Calculated properties

compound; symmetry; case; theory; remark; result
CHC overlayer on Pt(111); -; lateral cell area: 1.29 nm²; rev-vdW-DF2; the surface itself rearranges; "φ (coverage 3.1 nm⁻²) 4.96 eV; layer-averaged Bader charge of the adsorbates at a surface density of 3.1 nm⁻² -0.29 e; φ (coverage 4.7 nm⁻²) 4.48 eV; layer-averaged Bader charge of the adsorbates at a surface density of 4.7 nm⁻² -0.30 e; φ (coverage 5.4 nm⁻²) 4.30 eV; layer-averaged Bader charge of the adsorbates at a surface density of 5.4 nm⁻² -0.30 e"
Cu; #225; freestanding [100]-oriented nanowire, 0.75 nm in diameter,, 14-atom repeat unit; PBEsol on rescaled r²SCAN geometries; this method missed its lab check on elements' work functions; work function 4.20 eV
Au; #225; freestanding 1.17 nm (110) film, 8 monolayers; RPBE on rescaled r²SCAN geometries; this method missed its lab check on elements' work functions; work function 4.84 eV
CN-covered Mo/Si-terminated tetragonal MoSi2(110); -; lateral cell area: 1.25 nm²; rev-vdW-DF2; the surface itself rearranges; "φ (coverage 11.2 nm⁻²) 8.84 eV; layer-averaged Bader charge of the adsorbates at a surface density of 11.2 nm⁻² -0.72 e; φ (coverage 12.0 nm⁻²) 9.03 eV; layer-averaged Bader charge of the adsorbates at a surface density of 12.0 nm⁻² -0.70 e; φ (coverage 12.8 nm⁻²) 9.14 eV; layer-averaged Bader charge of the adsorbates at a surface density of 12.8 nm⁻² -0.66 e"
CH3 overlayer on Mo(110); -; lateral cell area: 1.12 nm²; rev-vdW-DF2; -; "φ (coverage 10.7 nm⁻²) 3.88 eV; layer-averaged Bader charge of the adsorbates at a surface density of 10.7 nm⁻² -0.45 e"
an adlayer of AlCl on Co(0001); -; 0.85 nm² cell; rev-vdW-DF2; -; "φ (coverage 1.2 nm⁻²) 5.49 eV; layer-averaged Bader charge of the adsorbates at a surface density of 1.2 nm⁻² 0.82 e; φ (coverage 5.9 nm⁻²) 5.25 eV; layer-averaged Bader charge of the adsorbates at a surface density of 5.9 nm⁻² 0.89 e; φ (coverage 7.1 nm⁻²) 5.39 eV; layer-averaged Bader charge of the adsorbates at a surface density of 7.1 nm⁻² 0.92 e"
Ni2Si; #62; freestanding [001]-oriented nanowire, 0.64 nm in diameter,, 21 atoms per unit cell, composition Ni14Si7; PBEsol on rescaled r²SCAN geometries; this method missed its lab check on elements' work functions; work function 4.72 eV
RuSi; #221; freestanding 0.42 nm (111) film, 5-layer slab, Si-terminated on both sides; r2SCAN; this method missed its lab check on elements' work functions; work function 5.23 eV
layer of N adatoms on the (111) surface of Ni; -; lateral cell area: 0.85 nm²; rev-vdW-DF2; lies above a mixture of thinner and denser layers in rev-vdW-DF2; "φ (coverage 11.8 nm⁻²) 6.38 eV; layer-averaged Bader charge of the adsorbates at a surface density of 11.8 nm⁻² -0.80 e; φ (coverage 17.7 nm⁻²) 7.58 eV; layer-averaged Bader charge of the adsorbates at a surface density of 17.7 nm⁻² -0.51 e"
layer of H adatoms on the (111) surface of Ir; -; lateral cell area: 1.03 nm²; rev-vdW-DF2; -; "φ (coverage 7.8 nm⁻²) 5.63 eV; layer-averaged Bader charge of the adsorbates at a surface density of 7.8 nm⁻² -0.05 e; φ (coverage 9.7 nm⁻²) 5.61 eV; layer-averaged Bader charge of the adsorbates at a surface density of 9.7 nm⁻² -0.05 e; φ (coverage 11.6 nm⁻²) 5.59 eV; layer-averaged Bader charge of the adsorbates at a surface density of 11.6 nm⁻² -0.05 e"
Si-terminated CoSi2(111) with an adlayer of CH3C; -; lateral cell area: 1.12 nm²; rev-vdW-DF2; the surface itself rearranges; "φ (coverage 7.2 nm⁻²) 3.94 eV; layer-averaged Bader charge of the adsorbates at a surface density of 7.2 nm⁻² -1.41 e; φ (coverage 8.1 nm⁻²) 3.84 eV; layer-averaged Bader charge of the adsorbates at a surface density of 8.1 nm⁻² -1.49 e"
AlIr; #221; freestanding 0.43 nm (111) film, 5-layer slab, Al-terminated on both sides; PBEsol on rescaled r²SCAN geometries; this method missed its lab check on elements' work functions; work function 4.65 eV
one sodium atom on a free-standing graphene sheet with a double-vacancy defect; -; adsorbed state, 70-atom supercell of the sheet; r²SCAN+rVV10; -; vacuum level on the atom's side minus Fermi level 3.68 eV
adlayer of TaCp on N-terminated ε-TaN(10-11); -; lateral cell area: 1.96 nm²; rev-vdW-DF2; -; "φ (coverage 3.6 nm⁻²) 3.60 eV; layer-averaged Bader charge of the adsorbates at a surface density of 3.6 nm⁻² 0.64 e; φ (coverage 4.1 nm⁻²) 3.46 eV; layer-averaged Bader charge of the adsorbates at a surface density of 4.1 nm⁻² 0.49 e"
IrSi; #62; freestanding 0.63 nm (001) film, 8 atomic planes, both surfaces ending in Si 0.89 Å above the adjacent Ir plane as cut; RPBE on rescaled r²SCAN geometries; this method missed its lab check on elements' work functions; work function 4.81 eV
adsorbed layer of Cl atoms on Al/Co-terminated CoAl(110); -; lateral cell area: 0.91 nm²; rev-vdW-DF2; at best metastable in rev-vdW-DF2; "φ (coverage 13.2 nm⁻²) 6.27 eV; layer-averaged Bader charge of the adsorbates at a surface density of 13.2 nm⁻² -0.63 e"